Simulation summary

When Ba2NiRuO6 (R-3m, #166) is calculated with r2SCAN+U, the average phonon frequency of the Ba atoms is 94 cm⁻¹, the average phonon frequency of the Ni atoms is 221 cm⁻¹, the average phonon frequency of the Ru atoms is 258 cm⁻¹ and the average phonon frequency of the O atoms is 366 cm⁻¹.